{"formula": "FrLa(SeO4)2", "sg": "P-3", "xc": "r²SCAN", "Se–O nearest-neighbor distance [angstrom]": 1.62, "La–O nearest-neighbor distance [angstrom]": 2.40, "Fr–O nearest-neighbor distance [angstrom]": 3.39}